## porous organosilicate glass (SiCOH) with two methyl groups to three Si (modelled as Si27C18O45H54), one CO molecule, at one cell's lowest site, centred 3.28 Å from the nearest atom of the undisturbed glass, closest contact C to H 3.03 Å, at rest
r2SCAN+rVV10 results
remark: the glass is a bond-switching model
total Bader charge of the molecule: -0.01 e
length of the intramolecular bond (r_intra): 1.136 Å
maximum displacement d_max of any glass atom: 0.09 Å
E_strain (glass): 0.00 eV